{"formula": "model SiOCH: methylated a-SiO2, 2.8 Si-CH3 nm⁻², 1.4 OH nm⁻²", "case": "reaction O-H* + Si3H8 → O-SiH(SiH3)2* + H2, simulation cell cross-section 1.45 nm²", "xc": "r2SCAN+rVV10", "remark": "one patch of a glass that a learned potential made; the slab may have a lower form", "final-state (FS) bond length of the new Si–O bond [angstrom]": 1.66}